Calculated properties

| crystal | symmetry | method | remark | energy relative to the composition-weighted average of VO₂ and TiO₂ in their Pnnm forms [meV atom⁻¹] |
|---|---|---|---|---|
| tetragonal titanium vanadium oxide (TiVO₄) | I4₁md | LDA | doubtful: it includes the strain energy of another functional's geometry | 19.70 |